First-principles data

## Al2O3: the α-Al2O3(0001) surface with 2 F and 2 H added, structure 480935
PBEsol results
ΔE vs. initial structure: 0.62 eV

## PbP2O7 (P2_1, No. 4)
r2SCAN+rVV10 results
net magnetic moment μ: 0.00 μB per atom

## Ag3AsS4 (Pmn21)
r²SCAN results
enthalpy of formation: -0.15 eV per atom

## layer of Pt3In on the (0001) face of rhenium (strain −1%, temperature 200 °C)
RPBE results
minimum exchange energy with the second layer: 0.89 eV

## holmium tritelluride (HoTe3) (Cmcm, No. 63)
r2SCAN+rVV10 results
mass per unit volume: 7.63 g cm⁻³
energy relative to competing phases: -19 meV atom⁻¹
N(E_F): 0.20 per eV per atom

## Cu2SnO3 (C2/m, No. 12), (100) face
r²SCAN results
specific surface energy: 0.58 J/m2

## CsCu2Br3 (Cmcm, No. 63)
r2SCAN+rVV10 results
net magnetic moment μ: 0.00 μB per atom

## Cs5Ca2Sn2Cl13 (I4mm)
r2SCAN+rVV10 results
net magnetic moment μ: 0.00 μB per atom

## Rb4In2O3 (C2/m, No. 12)
optB86b-vdW results
mass per unit volume: 4.29 g cm⁻³
energy relative to competing phases: 0 meV atom⁻¹

## PbHfF8 (C2/m, No. 12)
r2SCAN+rVV10 results
volume: 13.5 Å³ per atom

## HoCuSi (P63/mmc), (10-12) surface
r²SCAN results
specific surface energy: 1.41 J/m2

## SrCu (R-3m)
r2SCAN+rVV10 results
calculated band gap E_g: 0.00 eV

## TlAgI2 (I4/mcm, No. 140)
HSE results
calculated minimum direct band gap: 2.02 eV

## hydrogen in iridium with 100 ppm of palladium at 490°C
PBE with harmonic transition-state theory and trapping results
base-10 logarithm of the apparent diffusion coefficient D_app in m² s⁻¹: -9.810

## tantalum-doped WSe2 with a dopant concentration of 10^17.1 cm⁻³, annealed at 425 °C after growth at 600 °C, an anion share of 0.3 and a hydrogen partial pressure of 10^−3.5 bar
r2SCAN results
remark: an upper limit
log10 of the compensating charge concentration in cm⁻³: 12

## Sr2ZnSi2O7 (P-421m)
TASK results
calculated difference between the minimum direct gap and the fundamental gap with the TASK functional: 0.30 eV